* Hf1 O7 P2 [P21/c]: DFT (r2SCAN) (remark: without LO-TO splitting) highest-frequency Γ mode without LO–TO splitting 1277 1/cm
* Cu5 K3 Se5 [C2221]: r²SCAN+rVV10 volume 27 Å^3/atom
* Au9 Lu5 Rh1 [I4mm]: DFT (r2SCAN) shear modulus 43 GPa, elastic modulus (E) 116 GPa
* As2 Mo1 Te2 [R3m]: r²SCAN+rVV10 ρ 6.51 g/cc, energy relative to the most stable decomposition products 7 meV atom⁻¹, E_coh 3.59 eV per atom
* Bi1 La2 N1 O3 Te1 Th2 [Pmm2], temperature: 300: Boltzmann equation in r²SCAN direction-averaged lattice contribution to the thermal conductivity at room temperature from Boltzmann transport theory at the r2SCAN level 5.91 W/m-K, lowest directional κL at room temperature (r2SCAN) 1.98 W/m-K, lattice thermal conductivity anisotropy κ_max/κ_min at room temperature (r2SCAN) 4, mean relative phonon linewidth at room temperature (r2SCAN) 1.5 %, wave-like tunneling fraction of the lattice thermal conductivity at room temperature from the Boltzmann transport equation with r2SCAN 3.00 %
* Bi2 Mg2 Th1 [P-3m1], (10-10) surface: DFT (r2SCAN) electron work function 3.9 eV
* Ag2 Ge1 Hg1 Se3 Te1 [Cm]: r²SCAN+rVV10 (remark: only rough, in a semimetal) intermediate-to-maximum principal plasma frequency ratio 0.52
* As2 Ge1 Ra1 [I-42d], temperature: 300: r²SCAN+rVV10 lattice contribution to the thermal conductivity at room temperature, maximized over direction (Boltzmann equation, r2SCAN functional) 1.11 W/m-K, isotopically pure average lattice thermal conductivity at room temperature (r2SCAN, BTE) 0.98 W/m-K, four-phonon scattering rate of heat-carrying phonons normalized to their total rate at room temperature (Boltzmann equation, r2SCAN functional) 9.7 %, r2SCAN BTE mean free path Λ50 at 50% thermal conductivity accumulation at room temperature 19.8 nm, κ_lat along the a axis at room temperature from the phonon Boltzmann equation in r2SCAN 1.11 W/m-K, component of the lattice thermal conductivity tensor along b at room temperature (DFT-r2SCAN, BTE) 1.11 W/m-K
* B1 C1 Tc8 [P-6m2]: DFT (PBEsol) magnetic moment 0.0 μB/atom
* C4 Cr3 Tc2 [P63/mmc], (0001) surface, ISPIN = 1: DFT (r2SCAN) E_surf 3.2 J m-2
* Al1 Hf2 Re1 [Fm-3m]: DFT (r2SCAN) bulk modulus K 170 GPa
* Al2 Ba3 Sb4 [Pnnm]: DFT (r2SCAN) magnetic moment 0.0 μB/atom